First-principles data

| crystal | case | method | remark | axial hyperfine parameter b of ⁹¹Zr (defined by A∥ = a + 2b) [MHz] |
|---|---|---|---|---|
| monoclinic ZrO2 | complex of a Ge-on-Zr substitution and a Ta-on-Zr substitution, charge 0, spin 1/2, about C1 symmetry, nucleus: Zr with 7 O at 2.05 to 2.28 Å, 3.65 Å from the atom with the most spin | PBEsol on HSE06 geometries | hardly checked against measurements for such a metal; this charge is never the stable one; the isotropic part lacks core polarization | -1.55 |